Simulation summary

When Ge_3≡Ge• + OH near the GeO2/Ge(001) interface (1.5 Å into the Ge from interface 2) is calculated with HISS (remark: one site in one model; shallow levels aren't counted; a lower structure may be missing), the defect charge stable across the Ge bandgap is 0.00 e.